Simulation summary

Ti-Ag compound Ti2Ag3 in P4/nmm by PET-OMat-S (machine-learned potential) => E_form 0.01 eV atom⁻¹
ordered HgS0.8Te0.2 in I-4 by r2SCAN => reflectance at 589 nm 30.43 %, RI at 589 nm 3.240, extinction coefficient k at 589 nm 0.807, RI at 193 nm 1.938, extinction coefficient k at 193 nm 1.361
Y5Ti3Sb8 in R-3m by MACE-MPA-0 (machine-learned potential) => C44 53.96 GPa, Poisson's ratio (Voigt–Reuss–Hill average) 0.254, longitudinal wave speed c_L in a polycrystal 4.299 km s⁻¹, v_t (polycrystal) 2.469 km s⁻¹, Debye characteristic temperature from elastic data 273.1 K
BeCd3S2Se2 in R3m by PBEsol => volumetric mass density 4.999 g/cc, average nearest-neighbor distance 2.402 Å, unit cell dimension a 4.034 Å, lattice constant c 40.18 Å, Cd-site bond length averaged over the 4 nearest neighbours 2.545 Å
Cd2WMoN4 in P-6m2 by AM05 => cell volume per atom 11.2 Å³ per atom
Y2MoO6 (yttrium molybdenum oxide) in Aea2, on the lattice of Bi2MoO6 by r2SCAN (remark: doubtful) => directionally averaged hole effective mass (harmonic mean) 1.732 m0
As2 O2 Se1 in I4/mmm by MACE-MPA-0 (machine-learned potential) => C11 148.5 GPa, C12 127.0 GPa, C13 39.93 GPa, C33 116.4 GPa, C44 -2.49 GPa
Ag2 As2 Cu1 Fe1 O8 in P-4 by r2SCAN => C13 51.73 GPa, C33 39.88 GPa, C44 18.96 GPa, largest local spin magnetic moment μ_spin 3.609 μ_B, Poisson's ratio (Voigt–Reuss–Hill average) 0.342, longitudinal wave speed c_L in a polycrystal 4.144 km s⁻¹
ZnF2 (zinc fluoride) in I4/mmm, on the lattice of FeF2 by r2SCAN => theoretical energy gap 4.27 eV; vs lab value: unstrained ZnF2 (P42/mnm): band gap = 7.0 eV
ZrTi2N (zirconium titanium nitride) in Cmmm by WC => E_form -1.09 eV atom⁻¹
As2 B5 P3 in C2 by HSE06@PBE => theoretical energy gap 1.88 eV
α-PbO2 in Pbcn by LDA (remark: doubtful: it includes the strain energy of another functional's geometry) => E_form -1.16 eV atom⁻¹; vs lab value: formation enthalpy = -63.2 kcal/mol, or -0.914 eV/atom (α, 298 K)
O in C2/m by rev-vdW-DF2 => cell volume per atom 11.9 Å³ per atom
Mn-Pt-Cu compound Mn3Pt4Cu in P4/mmm by PBEsol (remark: not the ground state) => theoretical energy gap 0.00 eV
BiNiO3 in R3c by GAM => cell volume per atom 12.3 Å³ per atom
RbKCdTe (rubidium potassium cadmium telluride) in F-43m by optB88-vdW => electron band mass 0.36 m0